Simulation summary

InGaZnO₄ (amorphous, low density, 5.53 g/cm³), O atom (bonded to 1 Ga and 2 Zn at 1.85 to 1.91 Å), no defects, quench #8; r2SCAN with semicore states (remark: such values missed their lab check; a learned potential made the glass; the sign means little, as η is near 1); electric quadrupole coupling constant C_Q of the O-17 nucleus: 5.19 MHz